DFT results

| formula | symmetry | method | remark | maximum zone-center phonon frequency (no LO-TO splitting) [cm^-1] |
|---|---|---|---|---|
| ZrTaSiGe | Pm | PET-MAD-S 1.6 (machine-learned potential) | without LO-TO splitting | 367 |